Calculated properties

Within dielectric-dependent range-separated hybrid r²SCAN, a vacancy of Mo in free-standing monolayer MoSSe (Janus 2H) (remark: such values missed their lab check) is found to have a trap level E$_{t}$ − E$_{v}$ (+/0) of 0.40 eV, a donor ionization energy (+/0) of 2.19 eV, an ε(+1/0) − E$_{vac}$ of -5.93 eV, an acceptor ionization energy (0/-) of 1.41 eV, a trap depth E$_{c}$ − E$_{t}$ (0/-) of 1.18 eV and an ε(0/-1) − E$_{vac}$ of -4.93 eV.
substitutional N on the O site in amorphous In-Ga-O (In:Ga = 1:2) (parent site O, CN = 3: Ga (1.78 Å), In (2.05 Å), In (2.12 Å)) was studied in r2SCAN meta-GGA (remark: a learned potential made the glass; not checked against measurements, and a related check on crystals missed; one site in one model; includes a lasting rearrangement of the glass), where its trap level E$_{t}$ − E$_{v}$ (+/-) equals 0.78 eV.
Within rev-vdW-DF2, Mo-site Sc in free-standing 2H-MoTe$_{2}$ single layer (remark: such values missed their lab check) is found to have a trap level E$_{t}$ − E$_{v}$ (+/0) of -0.18 eV, a donor ionization energy (+/0) of 1.29 eV, an ε(+1/0) − E$_{vac}$ of -5.26 eV, an acceptor ionization energy (0/-) of 0.51 eV, a trap depth E$_{c}$ − E$_{t}$ (0/-) of 0.60 eV and an ε(0/-1) − E$_{vac}$ of -4.57 eV.
Ge$_\text{Zr}$ in t-ZrO$_{2}$ was studied in DD-RSH-CAM, where its trap level E$_{t}$ − E$_{v}$ (0/2-) equals 5.15 eV and its trap depth E$_{c}$ − E$_{t}$ (0/2-) equals 1.52 eV.
vanadium on Hf's site in free-standing monolayer 1T-HfS2 was studied in dielectric-dependent range-separated hybrid r²SCAN (remark: such values missed their lab check), where its trap level E$_{t}$ − E$_{v}$ (2+/0) equals 0.34 eV, its trap depth E$_{c}$ − E$_{t}$ (2+/0) equals 2.71 eV and its ε(+2/0) − E$_{vac}$ equals -7.15 eV.
Cu$_\text{Hf}$ in o-HfO$_{2}$ (space group Pca2$_{1}$, No. 29) was studied in HSE06 hybrid DFT (remark: less sure for a partly filled d or f shell; the host's gap may be too narrow; this method missed its lab check), where its trap level E$_{t}$ − E$_{v}$ (+/-) equals 1.19 eV, its trap depth E$_{c}$ − E$_{t}$ (+/-) equals 4.88 eV, its trap level E$_{t}$ − E$_{v}$ (-/2-) equals 1.47 eV, its trap depth E$_{c}$ − E$_{t}$ (-/2-) equals 4.60 eV, its trap level E$_{t}$ − E$_{v}$ (2-/3-) equals 4.18 eV and its trap depth E$_{c}$ − E$_{t}$ (2-/3-) equals 1.89 eV.
Ir on Si's site in alpha-quartz SiO2 (space group P3221) was studied in HSE06 hybrid DFT (remark: spin-orbit coupling matters here, and is left out; less sure for a partly filled d or f shell; a charge may not be stable; the carriers may be the host's own; the host's gap may be too narrow), where its trap level E$_{t}$ − E$_{v}$ (2+/+) equals 0.13 eV and its trap depth E$_{c}$ − E$_{t}$ (2+/+) equals 7.70 eV.
Mg$_\text{Y}$ in monoclinic YAl$_{3}$N$_{4}$ (space group Cm, No. 8) (chemically ordered alloy) was studied in r²SCAN with HSE06 band edges (remark: the host's gap may be too narrow; this method missed its lab check), where its trap level E$_{t}$ − E$_{v}$ (+/0) equals 0.58 eV, its donor ionization energy (+/0) equals 3.13 eV, its acceptor ionization energy (0/-) equals 1.19 eV and its trap depth E$_{c}$ − E$_{t}$ (0/-) equals 2.52 eV.
Au$_\text{Al}$ in AlN was studied in r²SCAN with HSE06 band edges (remark: spin-orbit coupling matters here, and is left out; less sure for a partly filled d or f shell; the host's gap may be too narrow), where its trap level E$_{t}$ − E$_{v}$ (-/2-) equals 2.97 eV and its trap depth E$_{c}$ − E$_{t}$ (-/2-) equals 2.63 eV.
Within PBEsol on r²SCAN geometries, an extra magnesium atom in CH$_{2}$-bridged organosilicate glass (SiCOH) with a CH$_{2}$ bridge fraction of 0.25 (ensemble mean over amorphous models, lowest-energy site in each) (remark: not checked against measurements; the glass is a bond-switching model) is found to have a trap level E$_{t}$ − E$_{v}$ (2+/0) of 2.35 eV.
Mg$_\text{i}$ in 2H-MoS$_{2}$ (space group P6$_{3}$/mmc, No. 194) was studied in r²SCAN+rVV10 with HSE06 band edges (remark: a lower state may be missing; a charge may not be stable), where its trap level E$_{t}$ − E$_{v}$ (2+/+) equals 1.17 eV and its trap depth E$_{c}$ − E$_{t}$ (2+/+) equals 0.31 eV.
Bi$_\text{Si}$ in β-Si$_{3}$N$_{4}$ (space group P6$_{3}$/m, No. 176) was studied in G₀W₀@r²SCAN + r²SCAN relaxation energies (remark: spin-orbit coupling matters here, and is left out; an unsure finite-size correction; the host's gap may be too narrow; not converged with the cell's size; not checked against measurements), where its trap level E$_{t}$ − E$_{v}$ (2-/3-) equals 5.51 eV.
an adatom of Se on free-standing monolayer WSe2 (2H) under 2% biaxial compression was studied in dielectric-dependent range-separated hybrid r²SCAN (remark: such values missed their lab check), where its acceptor ionization energy (0/-) equals 2.38 eV, its trap depth E$_{c}$ − E$_{t}$ (0/-) equals 0.29 eV and its ε(0/-1) − E$_{vac}$ equals -3.32 eV.
Within r²SCAN with HSE06 band edges, Ir on Si's site in 3C-SiC (space group F-43m) (remark: spin-orbit coupling matters here, and is left out; less sure for a partly filled d or f shell; a charge may not be stable) is found to have a trap level E$_{t}$ − E$_{v}$ (2+/+) of 0.01 eV and a trap depth E$_{c}$ − E$_{t}$ (2+/+) of 2.21 eV.
Within HSE06 hybrid DFT, a single N-for-O substitution in an amorphous oxide with cation composition In:Ga:Zn = 2:1:1 (first shell of the O site before the defect is introduced: Zn at 1.97 Å, In at 2.16, 2.18 and 2.26 Å) (remark: a learned potential made the glass; not checked against measurements, and a related check on crystals missed; one site in one model) is found to have a trap level E$_{t}$ − E$_{v}$ (+/-) of 1.44 eV.
A vacancy of O in α-Al2O3 (space group R-3c) (net spin 1 μB at charge -1 and 0 μB at charge -2) was studied in HSE06 hybrid DFT (remark: one charge is never the lowest (negative U)), where its trap level E$_{t}$ − E$_{v}$ (-/2-) equals 7.83 eV and its trap depth E$_{c}$ − E$_{t}$ (-/2-) equals 0.28 eV.
V_S–V_S (adjacent, same plane) in free-standing 1T-SnS$_{2}$ monolayer was studied in dielectric-dependent range-separated hybrid r²SCAN (remark: the same atoms are lower as another defect; such values missed their lab check), where its trap level E$_{t}$ − E$_{v}$ (+/0) equals 2.10 eV, its donor ionization energy (+/0) equals 1.48 eV, its ε(+1/0) − E$_{vac}$ equals -5.92 eV, its acceptor ionization energy (0/-) equals 3.04 eV, its trap depth E$_{c}$ − E$_{t}$ (0/-) equals 0.55 eV and its ε(0/-1) − E$_{vac}$ equals -4.99 eV.
Within HSE06 hybrid DFT, vacancy–substitutional complex V_Se–Mn_Mo in a freestanding 2H-MoSe$_{2}$ sheet (remark: the defect holds the carrier little better than the perfect sheet does; such values missed their lab check) is found to have a trap level E$_{t}$ − E$_{v}$ (-/2-) of 2.15 eV, a trap depth E$_{c}$ − E$_{t}$ (-/2-) of -0.18 eV and an ε(-1/-2) − E$_{vac}$ of -3.57 eV.
W-site S in free-standing 2H-WS$_{2}$ single layer was studied in rev-vdW-DF2 (remark: such values missed their lab check), where its trap level E$_{t}$ − E$_{v}$ (+/0) equals -0.06 eV, its donor ionization energy (+/0) equals 1.92 eV, its ε(+1/0) − E$_{vac}$ equals -5.99 eV, its acceptor ionization energy (0/-) equals 1.41 eV, its trap depth E$_{c}$ − E$_{t}$ (0/-) equals 0.46 eV and its ε(0/-1) − E$_{vac}$ equals -4.52 eV.
As$_\text{Te}$ in alpha-Sb$_{2}$Te$_{3}$ (6c site, 3-fold coordinated by antimony, average site–Sb distance 3.00 Å) was studied in DD-RSH-CAM + a hydrogenic model with r²SCAN's band mass (remark: an unsure finite-size correction; spin-orbit coupling matters here, and is left out; this method missed its lab check), where its acceptor ionization energy (0/-) equals 0.00 eV and its trap depth E$_{c}$ − E$_{t}$ (0/-) equals 0.28 eV.
Within r²SCAN+rVV10 + SOC, intralayer Pt interstitial in free-standing monolayer 1T-PtSe$_{2}$ (remark: the same atoms are lower as another defect; such values missed their lab check) is found to have a trap level E$_{t}$ − E$_{v}$ (+/0) of 0.08 eV, a donor ionization energy (+/0) of 1.31 eV, an ε(+1/0) − E$_{vac}$ of -5.67 eV, an acceptor ionization energy (0/-) of 1.14 eV, a trap depth E$_{c}$ − E$_{t}$ (0/-) of 0.26 eV and an ε(0/-1) − E$_{vac}$ of -4.62 eV.
Within HSE06 hybrid DFT, P$_\text{Sc}$ in cubic Sc$_{2}$O$_{3}$ (space group Ia$\bar{3}$, No. 206) (Wyckoff 8a site, 6-fold coordinated by O, mean neighbour distance 2.12 Å) (remark: the host's gap may be too narrow) is found to have a trap level E$_{t}$ − E$_{v}$ (2+/0) of 3.56 eV and a trap depth E$_{c}$ − E$_{t}$ (2+/0) of 2.15 eV.
Mo$_\text{i}$ in monoclinic GaAl$_{7}$N$_{8}$ (space group Cm, No. 8) (chemically ordered alloy) was studied in r²SCAN with HSE06 band edges (remark: a lower state may be missing; less sure for a partly filled d or f shell; the host's gap may be too narrow), where its trap level E$_{t}$ − E$_{v}$ (+/0) equals 3.70 eV and its donor ionization energy (+/0) equals 1.53 eV.
As$_\text{Ga}$ in GaN (total magnetization (μB): 1 for q = +1, 0 for q = 0) was studied in HSE06 hybrid DFT (remark: one charge is never the lowest (negative U)), where its trap level E$_{t}$ − E$_{v}$ (+/0) equals 2.44 eV and its donor ionization energy (+/0) equals 0.78 eV. Measurements on GaN (P63mc) find a defect level above the valence band of 0.6 eV (for As, donor-like state, approximate value).
Within HSE06 hybrid DFT, the H$_\text{i}$–H$_\text{i}$ pair in alpha-quartz GeO$_{2}$ (most stable geometry for each charge state) (remark: the pair may not be bound; not checked against measurements) is found to have a trap level E$_{t}$ − E$_{v}$ (2+/0) of 3.54 eV, a shift per unit pressure of the (+2/0) defect level measured from the valence band edge, E$_{T}$ − E$_{V}$ of 59 meV/GPa and a pressure coefficient of E$_{C}$ − ε(+2/0) of -3 meV/GPa.
Within G₀W₀@r²SCAN + r²SCAN relaxation energies, Ta$_\text{i}$ in fluorite CaF$_{2}$ (remark: a lower state may be missing; spin-orbit coupling matters here, and is left out; less sure for a partly filled d or f shell; an unsure finite-size correction; the host's gap may be too narrow; not converged with the cell's size; not checked against measurements) is found to have a trap level E$_{t}$ − E$_{v}$ (2+/+) of 8.34 eV.
H$_\text{Ge}$ in tetragonal GeSi$_{3}$ (space group P$\bar{4}$m2, No. 115) (chemically ordered alloy) was studied in r²SCAN with HSE06 band edges (remark: a less sure level; this method missed its lab check), where its acceptor ionization energy (0/-) equals 0.74 eV and its trap depth E$_{c}$ − E$_{t}$ (0/-) equals 0.19 eV.
Zn$_\text{Y}$ in YAG (Y$_{3}$Al$_{5}$O$_{12}$) was studied in DD-RSH-CAM (remark: a lower state may be missing; a charge may not be stable; the host's gap may be too wide; this method missed its lab check), where its trap level E$_{t}$ − E$_{v}$ (3+/2+) equals 1.22 eV, its trap depth E$_{c}$ − E$_{t}$ (3+/2+) equals 6.87 eV, its trap level E$_{t}$ − E$_{v}$ (2+/+) equals 1.43 eV and its trap depth E$_{c}$ − E$_{t}$ (2+/+) equals 6.66 eV.
Cr$_\text{Ti}$ in rutile TiO$_{2}$ was studied in DD-RSH-CAM (remark: less sure for a partly filled d or f shell; this method missed its lab check), where its trap level E$_{t}$ − E$_{v}$ (+/0) equals 0.37 eV, its donor ionization energy (+/0) equals 3.70 eV, its acceptor ionization energy (0/-) equals 0.73 eV, its trap depth E$_{c}$ − E$_{t}$ (0/-) equals 3.35 eV, its trap level E$_{t}$ − E$_{v}$ (-/2-) equals 3.36 eV and its trap depth E$_{c}$ − E$_{t}$ (-/2-) equals 0.71 eV.
Within G₀W₀@r²SCAN + r²SCAN relaxation energies, C$_\text{Al}$ in monoclinic ScAl$_{7}$N$_{8}$ (space group Cm, No. 8) (ordered-alloy cell, site 2a, N coordination number 4, mean interatomic distance to these N atoms 1.91 Å) (remark: a charge may not be stable; an unsure finite-size correction; the host's gap may be too narrow; not converged with the cell's size; not checked against measurements) is found to have a trap level E$_{t}$ − E$_{v}$ (2-/3-) of 5.58 eV.
Al$_\text{Zr}$ in tetragonal ZrSiO$_{4}$ (space group I4$_{1}$/amd, No. 141) was studied in r²SCAN with HSE06 band edges + a polaron self-interaction correction (remark: a charge may not be stable; the host's gap may be too narrow; the carriers probably lie mostly on the host's atoms; this method missed its lab check), where its acceptor ionization energy (0/-) equals 1.25 eV and its trap depth E$_{c}$ − E$_{t}$ (0/-) equals 5.20 eV.
Ta$_\text{Si}$ in Si (total magnetization (μB): 1 for q = 0, 2 for q = -1) was studied in HSE06 hybrid DFT, where its acceptor ionization energy (0/-) equals 0.79 eV and its trap depth E$_{c}$ − E$_{t}$ (0/-) equals 0.35 eV. When Si (Fd-3m) is measured, the defect level below the conduction band is 0.22 eV (for Ta, acceptor).